The (101) surface of Sn3La6O2 (I4/mmm) (film thickness 14.3 Å) was studied in r²SCAN+D3(BJ), where its electronic DOS in a window of about ±0.2 eV centered on the Fermi energy equals 0.693 states/eV per atom.
Within OFR2, AlPt2Mg (P4/mmm) is found to have an electronic DOS in a window of about ±0.2 eV centered on the Fermi energy of 0.267 states/eV per atom and a Fermi-surface average of vF of 7.314 10⁵ m/s.
The (010) surface of BaSi2 (C2/m) (film thickness 8.3 Å) was studied in DFT (PBEsol), where its electronic DOS in a window of about ±0.2 eV centered on the Fermi energy equals 0.438 states/eV per atom.
Within vdW-DF2, a sheet of Nb2AgF12 (P-1) (1 layer) is found to have an electronic DOS in a window of about ±0.2 eV centered on the Fermi energy of 0.375 states/eV per atom.
Within HSE06 hybrid DFT, Cr3V (Cmcm) is found to have an electronic DOS in a window of about ±0.2 eV centered on the Fermi energy of 0.400 states/eV per atom.
Within BEEF-vdW, the (110) surface of Ni2Co5Fe2Si (P4/mmm) (film thickness 6.9 Å) is found to have an electronic DOS in a window of about ±0.2 eV centered on the Fermi energy of 1.035 states/eV per atom, an electron spin polarization in an energy window around EF of -65.54 % and a maximum site-projected spin moment of 2.870 μ_B.
The (100) surface of NbTa3P4 (Imm2) (film thickness 8.2 Å) was studied in DFT (PBEsol), where its electronic DOS in a window of about ±0.2 eV centered on the Fermi energy equals 0.456 states/eV per atom.
The (110) surface of Mo3Ta3C4 (P4mm) (film thickness 4.4 Å) was studied in HSE06 hybrid DFT, where its electronic DOS in a window of about ±0.2 eV centered on the Fermi energy equals 0.273 states/eV per atom.
The (100) surface of AlGaAg2Y (P4/nmm) (film thickness 8.3 Å) was studied in r2SCAN meta-GGA, where its electronic DOS in a window of about ±0.2 eV centered on the Fermi energy equals 0.647 states/eV per atom.
The (10-10) surface of AlZnPd4Zr2 (P-3m1) (film thickness 7.4 Å) was studied in HSE06 hybrid DFT, where its electronic DOS in a window of about ±0.2 eV centered on the Fermi energy equals 0.363 states/eV per atom.
The (001) surface of Ti2Ge (I4/mmm) (film thickness 21.4 Å) was studied in HISS, where its electronic DOS in a window of about ±0.2 eV centered on the Fermi energy equals 0.711 states/eV per atom.
A (010)-cut slab of GdSi (thickness t ≈ 8 Å) was studied in DFT (PBEsol), where its electronic DOS in a window of about ±0.2 eV centered on the Fermi energy equals 0.962 states/eV per atom, its electron spin polarization in an energy window around EF equals -35.55 % and its maximum site-projected spin moment equals 7.164 μ_B.
The (001) surface of Al2Zn9Mg3 (Immm) (film thickness 11.7 Å) was studied in HSE12s, where its electronic DOS in a window of about ±0.2 eV centered on the Fermi energy equals 0.297 states/eV per atom.
The (110) surface of NbZr2HfN4 (P4/mmm) (film thickness 4.5 Å) was studied in r2SCAN meta-GGA, where its electronic DOS in a window of about ±0.2 eV centered on the Fermi energy equals 0.508 states/eV per atom.
Within DFT (PBEsol), GaAuTi4C2 (P-6m2) is found to have an electronic DOS in a window of about ±0.2 eV centered on the Fermi energy of 0.629 states/eV per atom, an arithmetic mean of the Voigt and Reuss shear moduli of 88.60 GPa, a Hill-averaged Young's modulus of 225.0 GPa, an elastic stiffness c11 of 292.4 GPa, an elastic stiffness c12 of 115.8 GPa and an elastic stiffness c13 of 85.44 GPa.
The (11-20) surface of Pd3Co3Fe2 (P3m1) (film thickness 4.0 Å) was studied in HISS, where its electronic DOS in a window of about ±0.2 eV centered on the Fermi energy equals 0.166 states/eV per atom, its electron spin polarization in an energy window around EF equals 30.49 % and its maximum site-projected spin moment equals 3.401 μ_B.
The (010) surface of PtZr2Ge (P21/m) (film thickness 3.9 Å) was studied in r²SCAN+SOC, where its electronic DOS in a window of about ±0.2 eV centered on the Fermi energy equals 0.962 states/eV per atom.
The (111) surface of Cd3Zr (Pm-3m) (film thickness 12.5 Å) was studied in DFT-LDA, where its electronic DOS in a window of about ±0.2 eV centered on the Fermi energy equals 0.898 states/eV per atom.
The (110) surface of Zn2AgLa (Fm-3m) (film thickness 12.1 Å) was studied in DFT (PBEsol), where its electronic DOS in a window of about ±0.2 eV centered on the Fermi energy equals 0.642 states/eV per atom.
Within r²SCAN+SOC, HfAuCuIn (F-43m) is found to have an electronic DOS in a window of about ±0.2 eV centered on the Fermi energy of 0.315 states/eV per atom and a Fermi-surface average of vF of 7.401 10⁵ m/s.
The (010) surface of Ge6SiC (Cm) (film thickness 5.6 Å) was studied in DFT (PBEsol), where its electronic DOS in a window of about ±0.2 eV centered on the Fermi energy equals 0.304 states/eV per atom.
Within r2SCAN meta-GGA, the (100) surface of MnSn2Te4 (C2/m) (film thickness 13.5 Å) is found to have an electronic DOS in a window of about ±0.2 eV centered on the Fermi energy of 0.372 states/eV per atom, an electron spin polarization in an energy window around EF of 25.12 % and a maximum site-projected spin moment of 3.983 μ_B.
Within DFT (PBEsol), the (100) surface of AlRu2La2 (Immm) (film thickness 6.0 Å) (remark: doubtful) is found to have an electronic DOS in a window of about ±0.2 eV centered on the Fermi energy of 0.765 states/eV per atom.
A (001)-cut slab of Ni2Co5 (approx. thickness: 11 Å, orientation: {210} (parent cubic basis), substitution: Cu for outermost Co) was studied in r2SCAN meta-GGA, where its electronic DOS in a window of about ±0.2 eV centered on the Fermi energy equals 0.848 states/eV per atom, its electron spin polarization in an energy window around EF equals -65.08 % and its maximum site-projected spin moment equals 1.994 μ_B.
PtCu4Ga (P-3m1) was studied in AM05, where its electronic DOS in a window of about ±0.2 eV centered on the Fermi energy equals 0.330 states/eV per atom.
The (110) surface of Ir4RuY5 (P4/mmm) (film thickness 4.8 Å) was studied in HSE06 hybrid DFT (remark: doubtful), where its electronic DOS in a window of about ±0.2 eV centered on the Fermi energy equals 0.340 states/eV per atom.
The (100) surface of GaSc (Cmcm) (film thickness 7.9 Å) was studied in HSE06 hybrid DFT, where its electronic DOS in a window of about ±0.2 eV centered on the Fermi energy equals 0.727 states/eV per atom.
AuScY2 (Imm2) was studied in DFT (PBEsol), where its electronic DOS in a window of about ±0.2 eV centered on the Fermi energy equals 1.037 states/eV per atom and its Fermi-surface average of vF equals 2.602 10⁵ m/s.
Within r²SCAN+SOC, Ga2CuPtCa (P4/nmm) is found to have an electronic DOS in a window of about ±0.2 eV centered on the Fermi energy of 0.369 states/eV per atom.
Within MS0, Au2TlKTe2 (P-3m1) is found to have an electronic DOS in a window of about ±0.2 eV centered on the Fermi energy of 0.049 states/eV per atom.
Au (R-3m) was studied in DFT (PBEsol), where its electronic DOS in a window of about ±0.2 eV centered on the Fermi energy equals 0.291 states/eV per atom and its Fermi-surface average of vF equals 12.68 10⁵ m/s.
Within HISS, the (110) surface of Ni2Ru2Mo (I4mm) (film thickness 3.7 Å) is found to have an electronic DOS in a window of about ±0.2 eV centered on the Fermi energy of 0.743 states/eV per atom.